Calculated properties

* the gas-phase dissociative ionization e⁻ + CH2Br → CH2 + Br⁺ + 2 e⁻: r2SCAN-D4//ωB97X-D3(BJ) (remark: not checked against measurements) thermodynamic energy threshold E_thr at 0 K 15.21 eV
* surface reaction Al(CH3)3I_ads → Al(CH3)2I_ads + CH3_ads over Cu(111): harmonic transition-state theory on optB88-vdW//rev-vdW-DF2 (remark: the same calculation in rev-vdW-DF2 missed its lab check on barriers; an adsorbate has partly split) log10 of the forward rate constant in s⁻¹ at 200 °C 3.3, log10 of the forward rate constant in s⁻¹ at 300 °C 4.8, log10 of the forward rate constant in s⁻¹ at 400 °C 5.8
* beta-silicon nitride, Os-for-Si substitution, net spin 0 μB at charge 0 and 1 μB at charge -1: HISS (remark: such values missed their lab check) emission linewidth at 0 K for electron capture by the 0 charge state 0.52 eV, emission FWHM at 0 K for hole capture in charge state -1 0.53 eV
* polar orthorhombic (Pca21) ZrO2 with Mg on 3.12% of the cation sites and compensating vacancies on 1.56% of the O sites, clamped to the polar phase's (111) plane at -3% biaxial strain, in its own lowest orientation, one quasi-random Zr31MgO63 cell: LDA (remark: not checked against measurements) shortest axis of the pseudocubic unit cell 4.982 Å, middle pseudocubic lattice parameter 4.989 Å, longest pseudocubic lattice parameter 5.139 Å
* Co (0001), bare, reaction Ru(tmm)(CO)3 → Ru(tmm)(CO)2* + CO* (Ru(tmm)(CO)3 = tricarbonyl(trimethylenemethane)ruthenium), 0.84 nm² cell: rev-vdW-DF2//r2SCAN+rVV10 (remark: r2SCAN+rVV10 missed its lab check on barriers) ETS − E(separated reactants) -2.40 eV
* aqueous [Mn(O2)(H2O)4]⁺, octahedral, quintet, ligand bound by 2 O; ligand, in any protonation state: peroxide: ωB97M-V/SMD//B3LYP-D4 with 12 explicit outer waters (remark: spin-contaminated) net IAO charge on the outer-sphere waters 0.43 e
* SiMe4 adsorbed on Si0.5Ge0.5(100)-(2×1), with one Cl on each dimer atom, coverage 0.82 per nm², intact: r2SCAN+rVV10 (remark: one random arrangement of the alloy) deformation energy of the substrate 0.00 eV, E(adsorbate in adsorbed geometry) − E(relaxed free adsorbate) 0.00 eV, interaction energy between the deformed adsorbate and the deformed surface -0.29 eV, change in nonlocal dispersion energy on adsorption -0.21 eV
* amorphous HfO2 with 6.7 OH per nm², reaction OH* + PhSH → SPh* + H2O (PhSH = benzenethiol), 1.19 nm² cell: HSE06-D3(BJ)//r2SCAN+rVV10 (remark: not checked against measurements; one patch of a glass that a learned potential made) final-state energy with products adsorbed, relative to reactants at infinite separation -1.26 eV, overall reaction energy, separated reactants to separated products 0.48 eV, E(separated products) − E(separated reactants), with the surface annealed 0.23 eV, energy of desorption of the volatile product 1.74 eV
* bixbyite indium oxide [Ia-3], Co-for-In substitution, S6-symmetric In site, neutral, 1e20 defects/cm³: PBEsol (partly with r2SCAN force constants) + T-matrix and Boltzmann transport (remark: the same calculation in r2SCAN missed its lab check) κ_lat at 300 K with the defects modeled as pure mass disorder 12.5 W/m-K, κ_lat at 300 K with the defect modeled as a pure force-constant perturbation 12.2 W/m-K
* Si(111) terminated with one Cl per outermost Si atom, etch step (*Si)2SiCl2 + HCl(g) → (*Si)SiCl3 + *SiH (HCl breaking the Si-Si back bond; once the site has reacted with 1 HCl), 1.15 nm² cell: RPBE//r2SCAN+rVV10 (remark: not checked against measurements; includes the strain of a crowded layer) adsorption energy before reaction (negative if bound) 0.04 eV, ΔE_rxn (separated reactants → product) 0.81 eV
* amorphous In-Ga-Zn oxide (In:Ga:Zn = 2:1:1), O atom (bonded to 3 In and 1 Zn at 1.93 to 2.34 Å), defect-free, quenched sample 2: LAK on r2SCAN geometries (remark: such values missed their lab check; a learned potential made the glass) electric quadrupole coupling constant C_Q of the O-17 nucleus -1.83 MHz
* bare (111)-oriented iridium surface, Cl atom (bonded to 3 Ir of the surface) of reacted SiHCl3 (split into Cl2Si (on Ir), H (on Ir) and Cl (on Ir)), coverage 0.98 per nm²: r2SCAN on r2SCAN+rVV10 geometries (remark: other products may be lower) ground-state QTAIM charge of Cl -0.35 e, Bader charge on Cl in the core-hole state, including the charge of the hole 0.01 e, screening electrons gained by the adsorbate with the core hole (Bader count, which overstates charge transfer) 0.67
* gas-phase dissociative ionization e⁻ + GaMe(NH2)2 → GaMe(NH2)⁺ + NH2 + 2 e⁻: PBE0-D3(BJ)//ωB97X-D3(BJ) (remark: not checked against measurements) thermodynamic energy threshold E_thr at 0 K 10.01 eV
* amorphous In-Zn mixed oxide with a molar In-to-Zn ratio of 1:2, In atom (bonded to 5 O; 3.56 Å from the defect) at interstitial H (charge -1; as H on metal; nearest metals Zn at 1.7 Å, Zn at 1.7 Å, Zn at 1.8 Å, Zn at 2.8 Å and In at 3.2 Å): HSE06 on r2SCAN geometries (remark: such values missed their lab check, which had only other elements; a learned potential made the glass; it may ionize in a larger cell; usually not the lowest form at this charge) indium-115 quadrupolar coupling C_Q 142 MHz
* bare (0001)-oriented α-Al2O3 substrate, ordered monolayer of the sulfonic acid C12H26O3S (R-SO3H → RSO3* + H*, R = dodecyl, H* on a surface anion), 2.56 molecules per nm², 1 per cell: rev-vdW-DF2 (remark: this kind of calculation missed its lab check; such changes were mostly too negative) work function shift relative to the uncoated surface, from the vacuum potential step in the absence of band bending -0.28 eV
* InGaZnO4 (amorphous, low density, 5.24 g/cm³), O atom (bonded to 1 In, 1 Ga and 1 Zn at 1.81 to 2.29 Å), defect-free, quenched sample 7: LAK on r2SCAN geometries (remark: such values missed their lab check; a learned potential made the glass) electric quadrupole coupling constant C_Q of the O-17 nucleus 4.88 MHz
* gaseous YC12H42N3Si6, the monomer of Y2(C4H14NSi2)6 (C4H14NSi2 has SMILES C[SiH](C)[N-][SiH](C)C), from the crystal with space group P-1, 2 formula units per primitive cell: rev-vdW-DF2 permanent dipole moment 2.62 D, lowest harmonic vibrational frequency 19 cm⁻¹
* Na2Tl [C2221], r2SCAN structure, axes a < c < b: r2SCAN + Boltzmann transport with a constant mean free path (remark: this method missed its lab check; its Fermi surface is small, so slight doping could change this greatly) normal Hall coefficient at 295 K (low field along a, negative for n-type conduction) -8.22 ×10⁻¹⁰ m³/C, ordinary low-field Hall coefficient RH for B ∥ b at 295 K (negative for electrons) -102 ×10⁻¹⁰ m³/C, ordinary weak-field Hall coefficient at 295 K with the field along the c axis (negative for electron-like carriers) -126 ×10⁻¹⁰ m³/C, direction-averaged initial slope dρ_H/dB of the ordinary Hall resistivity at 295 K (negative if electron-like) -78.9 ×10⁻¹⁰ m³/C
* CH3C(O)2CHC(C)O* → CH3C(O)2CC(C)O* + H* on Mo(110): r2SCAN+rVV10//rev-vdW-DF2 (remark: the same calculation in rev-vdW-DF2 missed its lab check) forward activation barrier from the adsorbed reactant 1.37 eV
* copper germanide (Cu3Ge) [Pmmn], [010](201) slip, between atomic planes 1.47 Å apart, axes b < c < a: LDA on r2SCAN geometries (remark: not checked against measurements) γ_usf with in-plane atomic positions held fixed and relaxation along the plane normal 1345 mJ/m²
* one Li atom on a free-standing graphene membrane with an O-substituted one-ring nanopore (6 C atoms missing, 6 rim atoms replaced by O): rev-vdW-DF2 on r2SCAN+rVV10 geometries (remark: the same calculation in r2SCAN+rVV10 missed its lab check) E_sheet + E_free atom − E_sheet+atom at the most stable site 1.94 eV, energy at the most stable site relative to an adatom on the pristine sheet -0.63 eV
* an isolated pair of neutral Te and Hf atoms, lowest electronic state found: scalar-relativistic r2SCAN energy of the next electron configuration found above the lowest at 0.4 Å separation 0.08 eV, energy of the next electron configuration found above the lowest at 0.5 Å separation 0.28 eV, energy of the next electron configuration found above the lowest at 1 Å separation 0.33 eV, energy of the next electron configuration found above the lowest at 1.1 Å separation 0.38 eV, energy of the next electron configuration found above the lowest at 1.2 Å separation 0.05 eV, energy of the next electron configuration found above the lowest at 1.3 Å separation 0.76 eV
* the gas-phase dissociative ionization e⁻ + Ta(NtBu)(NMe2)3 → Ta(NtBu)(NMe2)2 + NMe2⁺ + 2 e⁻: B2GP-PLYP-D3(BJ)//ωB97X-D3(BJ) (remark: not checked against measurements; a ground state's spin is unsure; the ion is taken intact, though it has a lower isomer) thermodynamic energy threshold E_thr at 0 K 12.93 eV
* cobalt aluminide (CoAl) [Pm-3m], [001](110) slip, under 2% tensile biaxial strain in the plane: LDA on r2SCAN geometries (remark: not checked against measurements) γ_usf with in-plane atomic positions held fixed and relaxation along the plane normal 2005 mJ/m²
* m-Hf0.5Zr0.5O2 (-111) slab in vacuum (P21/c, 5 cation layers), Hf and Zr in alternate planes, with 4 × (O replaced by 2 F) on each face per 44 Å² cell: r2SCAN+rVV10 (remark: not checked against measurements) tensile surface stress along the 6.73 Å in-plane lattice vector (compression negative) -0.42 N/m, surface stress f⊥ (perpendicular to the 6.73 Å cell edge, positive for tension) -0.69 N/m, magnitude of the surface stress fxy (x along the 6.73 Å cell edge) 0.36 N/m
* bcc Mo(110) / 9 atomic planes of O-terminated monoclinic MoO2(010) / bcc Mo(110) junction, listed from the bottom up, matched at 12:3:12 surface cells, strained by up to 2.8%, each crystal's close-packed rows turned from the last one's by 12° then 12°: r2SCAN (remark: this method missed its lab check; an idealized interface; a layer is distorted or partly rebuilt; a lower structure may exist) interfacial adhesion energy of the top Mo on MoO2 2.55 J/m^2
* cluster of 2 Au atoms on the bare MgO(100) surface, lowest heaped or upright form: r2SCAN+rVV10 min. d(Au–Au), intracluster 2.47 Å, closest contact with a surface O atom 2.11 Å, qB(cluster) -0.31 e, cluster net spin magnetic moment from Hirshfeld analysis 0.0 Bohr magnetons, E_adh, frozen free-cluster reference (positive = bound) 1.97 eV
* SnF4(001), reaction Sn* + 4 F* + 3 Al(CH3)3(g) → Sn vacancy + SnF(CH3)3(g) + 3 AlF(CH3)2(g) at a top Sn atom (originally bonded to 6 F), 1.65 nm² cell: ωB97M-V//r2SCAN+rVV10 (remark: r2SCAN+rVV10 missed its lab check on which materials etch) energy of the overall reaction per atom removed -0.21 eV
* polar orthorhombic (Pca21) ZrO2 with Al on 6.25% of the cation sites and compensating vacancies on 1.56% of the O sites, clamped to the polar phase's (111) plane at 0% biaxial strain, in its own lowest orientation, one quasi-random Zr30Al2O63 cell: LDA (remark: not checked against measurements) energy difference from the polar Pca2_1 film, E − E_film(Pca2_1) 0.0 meV per formula unit
* La-substituted BaTiO3 perovskite (2 La replacing Ba, 1 Ba vacancy, 8-f.u. cell), lowest arrangement found, stress-free, space group Cm, pseudocubic axes a ≤ b ≤ c: PBEsol (remark: not checked against measurements; functionals disagree on how polar it is; the cell is polar, so this may be a frozen ferroelectric's response; includes local shifts around the defects) polarization P from ionic displacements and formal charges 16.9 μC cm⁻²
* Ta [Im-3m], in uniaxial strain normal to (100), lateral lattice held: r2SCAN bond length d of the most stretched Ta–Ta pair at a tensile strain of 0% 3.303 Å, bond length d of the most stretched Ta–Ta pair at a tensile strain of 1.2% 3.343 Å, bond length d of the most stretched Ta–Ta pair at a tensile strain of 3% 3.402 Å, bond length d of the most stretched Ta–Ta pair at a tensile strain of 6% 3.501 Å, bond length d of the most stretched Ta–Ta pair at a tensile strain of 9% 3.600 Å, bond length d of the most stretched Ta–Ta pair at a tensile strain of 12% 3.699 Å
* Al7GaN8 [Cm], Cl-for-N substitution, an ordered alloy, on the 4b site with 3 Al + 1 Ga neighbours at a mean 1.90 Å: r2SCAN with HSE06 band edges (remark: such peaks were too low in GaN) luminescence band maximum for radiative capture of a hole by the defect with charge +1 2.95 eV